Simulation summary

- BiCuS₂ [Pnma, No. 62], (001) in-plane biaxial strain of +3.6%: RPBE m_h* (harmonic average over directions) 2.221 m_e, total energy per atom referenced to zero strain 10.42 meV/atom, direction-averaged in-plane stress σ_ip (positive for tension) 1.824 GPa
- HfGe₂Si₃N₈ [C2, No. 5], (001) in-plane biaxial strain of -1%: DFT (PBEsol) (remark: doubtful) m_h* (harmonic average over directions) 1.487 m_e
- AlAgLi₂N₂ [Pmn2₁, No. 31]: WC m_h* (harmonic average over directions) 1.738 m_e
- GePN₃ [Amm2, No. 38]: DFT-LDA m_h* (harmonic average over directions) 0.802 m_e
- Pb₂STe [Pm, No. 6]: GLLB-SC m_h* (harmonic average over directions) 0.197 m_e
- Al₂GaInO₆ [R3, No. 146], (101̄0) in-plane biaxial strain of -3%: DFT (PBE) (remark: doubtful) m_h* (harmonic average over directions) 1.706 m_e
- Sn₂PbBaO₆ [P4/mmm, No. 123]: DFT (PBE) (remark: doubtful) m_h* (harmonic average over directions) 1.191 m_e
- ZrLi₂TeO₆ [R3, No. 146]: revTPSS m_h* (harmonic average over directions) 2.576 m_e
- ScKBr₄ [Cmmm, No. 65]: r2SCAN meta-GGA m_h* (harmonic average over directions) 2.646 m_e
- Al₆P₃As₂Sb [C2, No. 5]: DFT (PBE) m_h* (harmonic average over directions) 0.285 m_e
- Y2ScInN4 [I-4m2], +1.5% biaxial strain in the (001) plane: PW91 (remark: doubtful) m_h* (harmonic average over directions) 0.380 m_e
- SnPbCl₆ [R3, No. 146]: PBEsol+D3(BJ) (remark: doubtful) m_h* (harmonic average over directions) 2.257 m_e
- TiHfSr₂O₆ [Amm2, No. 38], (001) in-plane biaxial strain of -0.75%: DFT-LDA (remark: doubtful) m_h* (harmonic average over directions) 1.336 m_e
- Mo₂S₃Se [C2/m, No. 12]: PBE+D3(BJ) m_h* (harmonic average over directions) 0.781 m_e
- Al2CS [P3m1], -2.4% biaxial strain in the (11-20) plane, other dimensions held: DFT (PBEsol) m_h* (harmonic average over directions) 0.545 m_e, total energy per atom referenced to zero strain 14.53 meV/atom, direction-averaged in-plane stress σ_ip (positive for tension) -6.301 GPa
- ZnPbSe₂ [P3m1, No. 156]: DFT-LDA m_h* (harmonic average over directions) 0.371 m_e, elastic modulus C11 70.44 GPa, elastic modulus C12 31.18 GPa, elastic modulus C13 23.72 GPa, elastic modulus C33 58.53 GPa